Simulation summary

N12 gives fluorite-type PtGa2 (space group Fm-3m) (remark: doubtful) an electronic DOS in a window of about ±0.4 eV centered on the Fermi energy of 0.359 states/eV per atom.
AM05 predicts that a neutral B-on-As antisite (site 1 of 2) in B3N2As (space group P3m1) (48-atom cell) has an electronic DOS in a window of about ±0.4 eV centered on the Fermi energy of 0.073 states/eV per atom.